Calculated properties

When a (101)-oriented Cu$_{2}$GaAlS$_{4}$ surface (I$\bar{4}$, tetragonal) is calculated with r2SCAN, the E$_{surf}$ is 0.57 J/m². We ran G0W0@r2SCAN, before the exciton on Ca2AgTaO6 (P21/m) and found that its calculated G₀W₀ quasiparticle gap (excitonic effects neglected) is 1.98 eV. We ran Eliashberg theory (on r2SCAN's linear response, with PBEsol's spin-orbit correction) on Sc2HfN3 (P-3m1) and found that its r2SCAN electronic specific heat coefficient γ, including any spin-orbit correction is 3.32 mJ/(mol K²), its T$_{c}$ (anisotropic Eliashberg, r2SCAN, any SOC correction included) is 0.3 K, its EPC constant λ is 0.35, its superconducting T$_{c}$ within the isotropic approximation to Eliashberg theory is 0.3 K, its London magnetic penetration depth of the defect-free crystal (r2SCAN plus any SOC correction) is 43 nm and its clean-limit coherence length (r2SCAN, with any SOC correction) is 3440 nm. When Cs$_{2}$AgTaTe$_{4}$ (Fddd, orthorhombic) is calculated with r2SCAN+rVV10, the shear modulus is 5 GPa and the Young's modulus is 14 GPa. We ran r2SCAN on KAgZrTe$_{3}$ (Cmcm, orthorhombic) and found that its formation energy is -0.92 eV per atom. We ran r2SCAN on β-Mn-type Mo$_{3}$Re$_{2}$C and found that its mass density is 13.59 g cm⁻³, its E$_{hull}$ (compound itself excluded from the hull) is 82 meV per atom, its cohesive energy per atom is 6.59 eV per atom and its density of states at the Fermi energy is 0.80 per eV per atom. When a (112)-oriented scheelite-type RbReO$_{4}$ surface is calculated with r2SCAN+rVV10, the E$_{surf}$ is 0.29 J/m². We ran r2SCAN on Ga2Se5 (I4/m) and found that its incompressibility is 24 GPa.